With r²SCAN, we obtain for Y2NiZn7 [P-4m2, tetragonal] an Y 4d contribution to N(E_F) in states per eV per Y atom of 1.18, a Ni 3d contribution to N(E_F) in states per eV per Ni atom of 0.71 and a Zn 3d contribution to N(E_F) in states per eV per Zn atom of 0.011. With r²SCAN, we obtain for K2NiS2 [Immm, orthorhombic] a formation energy of -1.03 eV atom⁻¹.